At the r2SCAN level, an O atom (bonded to 3 In; 3.74 Å from the defect) at an O vacancy holding one H (charge -1; as H on metal; the missing O was bonded to 1 In, 1 Ga and 2 Zn; nearest metals Zn at 1.9 Å, Ga at 1.9 Å, In at 2.3 Å, Zn at 2.4 Å and Ga at 3.5 Å) in InGaZnO<sub>4</sub> in a low-density amorphous state at 5.53 g/cm³ (remark: such values missed their lab check; a learned potential made the glass; it may ionize in a larger cell; metals trap two of the electrons, and in HSE06 such forms are almost never as stable as charge +1) shows a ¹⁷O QCC (C_Q) of 5.15 MHz and a quadrupolar asymmetry of 0.25. At the ωB97X-D3(BJ) level, the gas-phase PtCl₂(CO)₂···SiH₂I₂ adduct formed prior to ligand exchange to PtClI(CO)₂ and SiH₂ClI (spin singlet) shows a S − S(separated reactants) at 298 K and 1 bar of -159.4 J/(mol K) and a net charge of the first reactant fragment from Hirshfeld population analysis of 0.01 e. According to r2SCAN+rVV10, polar o-phase (Pca21) HfO<sub>2</sub> containing uncompensated O vacancies at a site concentration of 1.56% (clamped to the polar phase's (001) plane at +2% biaxial strain, in its own lowest orientation, Hf32O63 cell) has an effective CN of Hf of 6.6, a mean bond length of hafnium atoms of 2.139 Å, an effective CN of O of 3.4 and a mean bond length of oxygen atoms of 2.139 Å. At the rev-vdW-DF2 level, AlF<sub>2</sub>* → AlF* + F* on Ir(111) shows a transition-state Al–F bond length for the bond being broken of 3.60 Å, an abs(ν<sub>imag</sub>) at the TS, rigid slab of 64 cm⁻¹, a net atomic Bader charges summed over the adsorbate in the transition state of 0.67 e and a ZPE correction to E<sub>a</sub>,fwd of -0.02 eV. According to HSE06 on r2SCAN+rVV10 geometries, an M-phase (P21/c) ZrO<sub>2</sub> (100) film with 6 layers of metal ions and vacuum on both sides (at -3% biaxial strain, bare) (remark: not checked against measurements; the k-mesh can miss a band edge) has an ionisation potential averaged over the two faces of 8.26 eV, an average electron affinity (EA) of the top and bottom surfaces of 2.93 eV and a calculated VBM–CBM gap (counting any surface states) of 5.34 eV. According to r2SCAN+rVV10, magnesium- and zirconium-codoped wurtzite AlN, with 8.33% and 8.33% of cation sites occupied, respectively ((0001) film at +1% biaxial strain, one quasi-random Al40Mg4Zr4N48 cell, single domain) (remark: this method missed its lab check) has an effective d<sub>33</sub> of a film clamped by its substrate, along the film normal of 7.84 pm/V. At the rev-vdW-DF2 level, surface-bound TiI on aluminum-terminated Al<sub>3</sub>Ti(110) shows a Bader charge on the adsorbate (net) of 0.40 e, a work-function difference between the surface with and without the adsorbate, one adsorbate per 1.4 nm² of 0.44 eV and a wavenumber of the stiffest harmonic adsorbate mode of 317 cm⁻¹. At the r2SCAN+rVV10 level, the reaction Si-O + CH3OH → Si-OCH3 + H-O of one molecule with one Si-O bond in amorphous SiO2 (at one 1.61 Å bond picked as typical, with the attacked Si bonded to 4 O, and the leaving O to 2 Si at an angle of 158° to the bond, with the molecule beside it, before it reacts) (remark: a learned potential made the glass) shows a net Bader charge of the silicon atom under attack of 3.27 e, a Bader charge q(O) of the leaving atom of -1.64 e, a QTAIM charge of the molecule's O atom of -1.19 e and a net atomic charge of the transferred H from Bader analysis of 0.63 e. At the HSE06 level, Cu at the Hf position (Cu<sub>Hf</sub>) in ordered Hf<sub>0.5</sub>Zr<sub>0.5</sub>O<sub>2</sub> (Pc) (net spin 2 μB at charge -1 and 1 μB at charge -2) shows a (-/2-) CTL above the VBM of 1.41 eV and a (-/2-) CTL below the CBM of 4.20 eV. According to r2SCAN, an O vacancy holding one H (charge 0; with one electron trapped on metals) in amorphous Ga-Zn oxide (Ga:Zn = 2:1) (remark: not checked against measurements; a learned potential made the glass; such forms are almost never the stable ones; some sites may ionize in a larger cell) has a standard deviation σ of the entire electron paramagnetic resonance spectrum due to indium, gallium and hydrogen hyperfine splittings, mean of 14 sites of 88.9 mT, a second-moment width √M<sub>2</sub> of the whole EPR spectrum from In, Ga and H hyperfine couplings (lowest of 14 sites) of 42.4 mT, a σ of the entire EPR pattern (In, Ga and H hfs), max of 14 sites of 148.0 mT and a standard deviation (1σ) across 14 sites of the overall rms ESR linewidth from In, Ga and H hyperfine coupling of 33.4 mT. At the r2SCAN+rVV10//rev-vdW-DF2 level, the decomposition of surface-bound SiF<sub>2</sub>N(CH<sub>3</sub>)<sub>2</sub> to surface-bound N(CH<sub>3</sub>)<sub>2</sub> and SiF<sub>2</sub> on silicon-terminated tetragonal WSi<sub>2</sub>(112) (remark: the same calculation in rev-vdW-DF2 missed its lab check) shows an E<sub>TS</sub> − E<sub>IS</sub>, with the adsorbed reactant as initial state of 0.83 eV. According to TASK on r2SCAN geometries, 3C-SiC (F-43m) with P on 6.25% of the C sites (3.0×10²¹ cm⁻³) (periodic array of neutral dopants, at the undoped r2SCAN lattice, no spin-orbit coupling) (remark: not checked against measurements) has an energy shift on doping of the lowest component of the split conduction band minimum of -0.715 eV, a spectral weight (split conduction band edge, lowest level) of 32 %, a dopant-induced shift of the second-lowest CBM sublevel of -0.047 eV and a spectral weight of the second-lowest sublevel of the split CBM of 66 %. According to PBEsol, the band of the C-H stretch of CH2 bonded to C and three Ru (the lower in wavenumber of 2 such; one mode per cell) at the reacting site before the step Et* + H* → C2H6 (earlier: C2H6 dissociates at a bond to H) on clean (0001) surface of ruthenium (1.0 nm² cell) (remark: not checked against measurements) has an infrared band strength per cell for out-of-plane polarisation of 5.6 km/mol. At the optB88-vdW//r2SCAN+rVV10 level, PH3 adsorbed on pristine Si(100) with tilted dimers in a p(2×2) arrangement (1.18 nm² cell) (remark: not checked against measurements) shows a molecular E<sub>ads</sub>, negative for exothermic adsorption of -1.15 eV. At the r2SCAN level, an O atom (bonded to 1 Ga and 2 Zn; 3.68 Å from the defect) at an O vacancy holding one H (charge -1; as H on metal; the missing O was bonded to 2 Ga and 1 Zn; nearest metals In at 1.8 Å, Zn at 2.1 Å, Ga at 2.7 Å, In at 3.0 Å and Ga at 3.1 Å) in amorphous indium gallium zinc oxide with an atomic ratio of In:Ga:Zn = 1:1:2 (remark: not checked against measurements; a learned potential made the glass; it may ionize in a larger cell; metals trap two of the electrons, and in HSE06 such forms are almost never as stable as charge +1; without the cell's charged background, about 0.2 eV higher per unit of positive charge; with the core hole its sign may differ) shows an initial-state O 1s core-level binding energy shift relative to the O average in the defect-free film of -0.16 eV and an initial-state chemical shift of the O 1s XPS binding energy from the same atom's defect-free value of 0.42 eV. At the ωB97M-V/SMD//B3LYP-D4 level, the aqueous cleavage of the Si-N bond of Si(NH2)2F-NHSiH3 (a cluster model of silicon nitride) by water (helped by NH4⁺) (3 further explicit waters, etchant at 1 mol/L, associative path) (remark: this method missed its lab check; ωB97M-V's Si-N barriers are far below those from measured etch rates) shows a gas-phase electronic energy term in the Gibbs free energy barrier ΔG‡ at 25 °C of -46.2 kJ mol⁻¹, a continuum solvation correction ΔΔG_solv to the free-energy barrier at 25 °C of 25.1 kJ mol⁻¹, a ΔZPVE term in ΔG‡ (25 °C) of 6.9 kJ mol⁻¹, a thermal enthalpy component of the free energy barrier at 25 °C of -5.8 kJ mol⁻¹ and a ΔG‡ − ΔH‡ at 25 °C (entropic term, −TΔS‡) of 65.8 kJ mol⁻¹. According to r2SCAN+rVV10//rev-vdW-DF2, surface decomposition of CH<sub>3</sub>CH<sub>2</sub>CH<sub>3</sub>* to CH<sub>3</sub>CH<sub>2</sub>CH<sub>2</sub>* + H* on the Si termination of NbSi<sub>2</sub>(10-12) (remark: the same calculation in rev-vdW-DF2 missed its lab check) has an E<sub>TS</sub> − E<sub>IS</sub>, with the adsorbed reactant as initial state of 1.26 eV and a transition-state energy referenced to the vapour-phase reactant of 0.96 eV. According to PBE0-D3(BJ), the gas-phase reaction TaMe5 + H2S → TaMe4(SH) + CH4 (remark: not checked against measurements; the barrier from the reactants' complex may be much higher) has a one-step activation enthalpy at 298 K relative to the separated reactants of 13.6 kJ mol⁻¹ and a ΔS‡ (298 K, 1 bar), one step, relative to separated reactants of -169 J/(mol K). According to HSE06 on r2SCAN geometries (VASP), an interstitial He atom at a (6,2) stacking fault (double Shockley type) on the (0001) plane of SiC (P6<sub>3</sub>mc) (4H polytype, Zhdanov numbers counted towards the Si face, charge 0) (remark: not checked against measurements) has a segregation energy at the most favorable site in or next to the fault (negative if bound) of 0.559 eV. At the LAK on r2SCAN geometries level, an O atom (bonded to 1 In and 3 Zn; 3.70 Å from the defect) at interstitial H (charge -1; as a hydroxyl; nearest metals Zn at 2.4 Å, Ga at 2.5 Å, In at 2.7 Å, In at 2.7 Å and In at 2.7 Å) in amorphous indium gallium zinc oxide with an atomic ratio of In:Ga:Zn = 2:1:3 (remark: such values missed their lab check; a learned potential made the glass; metals trap two of the electrons, and in HSE06 such forms are almost never as stable as charge +1; includes a lasting rearrangement of the glass) shows a ¹⁷O QCC (C_Q) of -2.88 MHz. At the scalar-relativistic CCSD(T) level, an isolated V⁰–Cu⁰ atom pair (lowest electronic state found, head-on collision, by centre-of-mass energy) (remark: not checked against measurements) shows an apsis of the collision at 1 eV of 1.779 Å, an apsis of the collision at 3 eV of 1.642 Å, an apsis of the collision at 10 eV of 1.410 Å, an apsis of the collision at 100 eV of 0.935 Å, an apsis of the collision at 300 eV of 0.715 Å and an apsis of the collision at 1000 eV of 0.518 Å. According to r2SCAN+rVV10//rev-vdW-DF2, NH<sub>2</sub>NH* → NH<sub>2</sub>N* + H* on Mo(321) (remark: the same calculation in rev-vdW-DF2 missed its lab check) has an E<sub>TS</sub> − E<sub>IS</sub>, with the adsorbed reactant as initial state of 0.89 eV. According to CCSD(T)//ωB97X-D3(BJ), the gas-phase dissociative ionization e⁻ + HfF4(NH3) → HfF4 + NH3⁺ + 2 e⁻ (remark: not checked against measurements) has a thermochemical threshold at 0 K of 11.16 eV. According to optB88-vdW//r2SCAN+rVV10, the reaction Mo(NtBu)2(NMe2)2 → Mo(NtBu)2(NMe2)* + NMe2* (Mo(NtBu)2(NMe2)2 = bis(tert-butylimido)bis(dimethylamido)molybdenum) at a full inhibitor layer of acetic acid (bound by AcOH → C2H3O2* + ½ H2; 7.4 per nm²), less one molecule per cell, on bare tungsten(110) (1.48 nm² cell) (remark: not checked against measurements; from a constrained structure, not a true saddle; the inhibitors move aside, over an unknown barrier) has a transition-state energy relative to the separated reactants of 4.00 eV, an activation barrier from the adsorbed state of 4.82 eV and a ΔE‡ shift of the TS level by the inhibitor (inhibited − uninhibited, best site on each) of 8.80 eV. According to transition-state theory on optB88-vdW//r2SCAN+rVV10, the reaction O-H* + MoO2Cl2 → O-MoO2Cl* + HCl at a full inhibitor layer of HCOOH (bound by HCOOH + OH* → CHO2* + H2O; 4.5 per nm²), less one molecule per cell, on amorphous Al<sub>2</sub>O<sub>3</sub> with 7.2 OH per 100 Å² of surface (1.11 nm² cell, gas at 10 Pa) (remark: not checked against measurements; an unconfirmed saddle; one patch of a glass that a learned potential made; the slab has a lower form; with estimated vibrations) has a common logarithm of the net per-site reaction rate in s⁻¹ at 250 °C, competition from other reactions ignored of -3.6, a common logarithm of the net per-site reaction rate in s⁻¹ at 400 °C, competition from other reactions ignored of -2.8 and a common logarithm of the net per-site reaction rate in s⁻¹ at 550 °C, competition from other reactions ignored of -2.3. At the r2SCAN-D4//ωB97X-D3(BJ) level, dissociative electron attachment to gas-phase IrI(CO) producing IrI⁻ and CO (remark: not checked against measurements; a ground state's spin is unsure) shows a thermochemical threshold at 0 K of 0.79 eV. At the scalar-relativistic MP2 level, an isolated Cl⁰–Ba⁰ atom pair (lowest electronic state found, relative to the separate atoms) (remark: not checked against measurements) shows an interatomic potential at 0.4 Å of 3038.3 eV, an interatomic potential at 0.45 Å of 2214.2 eV, an interatomic potential at 0.5 Å of 1662.0 eV, an interatomic potential at 0.6 Å of 965.3 eV, an interatomic potential at 0.7 Å of 585.2 eV and an interatomic potential at 0.8 Å of 381.2 eV. At the r2SCAN level, Zn-site-doped ZnO (P63mc, [Mo]/([Mo]+[Zn]) = 2.78%, N_Mo = 1.2×10²¹ cm⁻³) (periodic array of neutral dopants, at the undoped r2SCAN lattice, site symmetry 3m, no spin-orbit coupling) (remark: not checked against measurements) shows a calculated centre of gravity of the majority-spin impurity band in the band gap above the top of the valence band of 0.92 eV, a calculated low-energy edge of the spin-majority impurity band (IB) in the forbidden gap, measured from the VB top of 0.90 eV, a calculated upper limit of the majority-spin band of impurity gap states above the valence-band maximum (VBM) of 0.95 eV, a fractional occupation of the majority-spin impurity band in the band gap of 100 %, a weight of the majority-spin in-gap impurity states on the Mo site of 69 % and a combined contribution of the sites adjacent to the Mo dopant to the spin-majority defect band in the gap of 20 %. At the PBE0-D3(BJ) on r2SCAN+rVV10 geometries level, one Ar atom in hydrogenated amorphous silicon, with 10% H (modelled as H12Si108) (remark: not checked against measurements; a learned potential made the glass) shows a median permeation activation energy E<sub>P</sub> (5 cells, maximum along the most favorable pathway through the glass, measured from the free gas) of 3.88 eV and a median E<sub>a</sub> for diffusion (highest transition state on the easiest route through the glass vs. the most stable site, n = 5 cells) of 4.09 eV. At the PBEsol level, ZrO<sub>2</sub>:Ge (Pca2₁, Ge on 6.25% of cation sites) ((111) film at -2% biaxial strain, one quasi-random Zr30Ge2O64 cell, single domain, axis 1 the long one and 3 along the polarization as counted from fluorite) (remark: not checked against measurements) shows an effective d<sub>33</sub> of a film clamped by its substrate, along the film normal of -13.67 pm/V. At the r2SCAN + T-matrix and Boltzmann transport level, Sc at the Sn position (Sc<sub>Sn</sub>) in rutile SnO<sub>2</sub> (P4<sub>2</sub>/mnm) (charge -1, no free-carrier scattering, 1e20 defects/cm³, averaged over directions) (remark: this method missed its lab check on dopants that give free carriers; the defect's scattering is probably a little low) shows a thermal conductivity (lattice part, 200 K) of 66.9 W/(m K), a thermal conductivity (lattice part, 400 K) of 30.4 W/(m K) and a thermal conductivity (lattice part, 600 K) of 19.6 W/(m K). At the PBEsol level, the bcc W(110) / 7 Cl atoms per nm² / fcc Cu(111) junction (listed from the bottom up, matched at 14:18 surface cells, strained by up to 1.3%, each crystal's close-packed rows turned from the last one's by 6°) (remark: the same calculation in r2SCAN missed its lab check; an idealized interface; the parted faces rebuild) shows a W<sub>sep</sub> (weakest cleavage plane) of 1.18 J m⁻².